First-principles data

unsupported 8-cation-layer ZrO₂ (112) slab cleaved from the tetragonal P42/nmc phase, indexed using lattice parameters 3.6, 3.6 and 5.2 Å, applied biaxial strain of -3%, nothing adsorbed
functional: r2SCAN+rVV10
remark: not checked against measurements
σxx of the identically strained bulk (x ∥ 4.93 Å in-plane lattice vector, tensile > 0): -15.00 GPa
in-plane stress perpendicular to the 4.93 Å cell edge in the bulk crystal at the same strain (tensile positive): -5.70 GPa
absolute in-plane shear stress of the equally strained bulk along the 4.93 Å lattice vector: 0.02 GPa

bare NiAl (110) substrate, surface Ni atom (bonded to H, 6 Al and 4 Ni; 0.1 Å below the adsorbate-free surface's top heavy atom; one of 2 alike) beside adsorbed atomic H, adsorbed at an areal density of 1.08/nm²
functional: r2SCAN on r2SCAN+rVV10 geometries
Bader charge on Ni in the ground state: -1.42 e
Bader atomic charge q(Ni) in the core-hole final state, hole charge counted: -0.66 e

SiO₂ (space group P3₁21), cleavage fracture on (0001) planes, α-quartz phase, O/O termination, interlayer spacing of 0.54 Å at the cut
functional: PBEsol on rescaled r2SCAN geometries
remark: not checked against measurements; may depend on the slab's thickness; the slab may have begun to change phase, so it may depend on the thickness
relaxed cleavage energy (sum over both faces, 1×1 cell): 0.874 J/m^2

clean (100) surface of TiC, (dimethylamino)trimethylsilane adsorbed, 1.21 nm² supercell
functional: optB88-vdW//r2SCAN+rVV10
remark: not checked against measurements
molecular adsorption energy, E(surface + molecule) − E(surface) − E(molecule): -1.10 eV

the reaction MoH2Cp2(g) + 2 SiH3N(CH3)2(g) → MoSi2(s) + 2 CH3NCH2(g) + 5 C2H2(g) + 5 H2(g)
functional: r2SCAN+rVV10//rev-vdW-DF2
remark: this method missed its lab check, putting depositions too far uphill
reaction energy from total electronic energies: 12.81 eV
ΔrG at 200 °C, pi = 1 bar for every gas: 5.68 eV
ΔrG at 300 °C, pi = 1 bar for every gas: 4.39 eV
ΔrG at 400 °C, pi = 1 bar for every gas: 3.09 eV

F_i at the (110) twin boundary in MnP-type NiSi, one solute per 0.68 nm² of boundary area
functional: r2SCAN
remark: not checked against measurements; the fracture surfaces are metastable
Rice-Wang change in work of separation per solute atom, solute left in its as-cleaved position (negative if embrittling): -3.59 eV
change in work of separation per unit area (solute left in its as-cleaved position): -0.85 J/m^2
bulk-to-free-surface segregation energy of an interstitial solute in NiSi, solute left as cleaved (negative ⇒ segregation favoured): -4.45 eV

Al-O bond breaking by H₂PO₄⁻(aq) in Al₂O₃ modeled as an Al(OH)₂(H₂O)-OAl(OH)₂(H₂O) cluster, 1 M etchant, 3 more waters treated explicitly, bond from the metal to the incoming group forms first
functional: LC-ωPBE-D3(BJ)/SMD//B3LYP-D4
remark: this method missed its lab check; the change with temperature is unreliable; the metal has fewer neighbors than in many solids, so may react far more easily than its film; the metal may hold too few waters; ωB97M-V's barriers on metals are below measured ones; forms with a further bridge, which can be much lower, were left out
log₁₀(k_TST/s⁻¹) per bond (80 °C, [etchant] = 1 M): 6.7
log₁₀(k_TST/s⁻¹) per bond (160 °C, [etchant] = 1 M): 7.8

LiPtIn₂ (space group Fm3̄m), after r2SCAN structural relaxation
functional: LAK
product of bulk resistivity and electron mean free path, ρ₀λ, for constant mean free path: 12.0 ×10⁻¹⁶ Ω m²

an O vacancy near the interface of Al2O3 on 4H-SiC(0001), 3.4 Å into the amorphous Al2O3 from interface 1, the Si face, (0001), of 4H-SiC against Al2O3, at a site bonded to 3 Al, Fermi level at the VBM of 4H-SiC, against O2 molecules
functional: HISS
remark: one site in one model; includes a wider rearrangement of the stack; not converged with the cell's size; a lower structure may be missing; not checked against measurements
formation energy (q = +2): 2.23 eV

decomposition of adsorbed SiCl₂OCH(CH₂N(CH₃)₂)(CH₃) to adsorbed dmap and SiCl₂ on Ni-terminated δ-phase Ni₂Si(100) (lattice parameters b < a < c), dmap: 1-dimethylamino-2-propoxide
functional: optB88-vdW//rev-vdW-DF2
remark: the same calculation in rev-vdW-DF2 missed its lab check; the barrier may be too low, as DFT didn't follow the whole path
ETS − EIS, with the adsorbed reactant as initial state: 1.16 eV

isolated system of one neutral niobium atom and one neutral hafnium atom, spin treatment: unrestricted, state: lowest found
functional: scalar-relativistic ωB97M-V
remark: unlike r2SCAN's
net unpaired electron count at an internuclear distance of 0.35 Å: 3
net unpaired electron count at an internuclear distance of 1.8 Å: 3
net unpaired electron count at an internuclear distance of 2.2 Å: 1

beta-Si3N4 (space group P63/m), Os on Si's site, net spin 2 μB at charge -4 and 1 μB at charge -5, in a metastable form at charge -5
functional: HISS
remark: one charge is never the lowest (negative U); the spin is unsure; an unsure charge correction; such values missed their lab check
optical ionization energy (vertical) for electron detrapping from charge -5: 1.59 eV
vertical photoluminescence energy for hole capture at charge -5: 5.04 eV